Calculated properties

At the HSE06+D3 level, AlAsSe (P21/m) shows a mean distance d_avg of the 3 nearest atoms from the As site of 2.479 angstrom.